{"compound": "the reaction H2* → 2 H* on Mo(321) precovered with 9.0 CO per nm²", "system": "1.11 nm² cell", "method": "optB88-vdW//rev-vdW-DF2", "remark": "the same calculation in rev-vdW-DF2 missed its lab check on clean surfaces' barriers; the layer has a lower arrangement that the search missed; the search may have missed a lower arrangement of the layer", "activation barrier relative to the adsorbed reactant [eV]": 0.40, "transition-state energy referenced to the vapor-phase reactant [eV]": 0.14, "transition-state energy relative to that on the clean surface, both referenced to the gas phase [eV]": 0.49}